DFT results

| formula | system | functional | remark | ⁶⁷Zn quadrupolar coupling constant C_Q [MHz] | EFG asymmetry parameter η |
|---|---|---|---|---|---|
| amorphous indium zinc oxide with an atomic In:Zn ratio of 1:3 | Zn atom (bonded to 5 O; to 4 O without the defect; 2.54 Å from the defect) at an O vacancy holding two H (charge +2; as one H on metal and a hydroxyl; the missing O was bonded to 3 In and 1 Zn; nearest metals Zn at 1.7 Å, In at 2.0 Å, In at 2.6 Å, In at 3.0 Å and In at 3.6 Å) | r2SCAN | such values missed their lab check; a learned potential made the glass | -29.3 | 0.56 |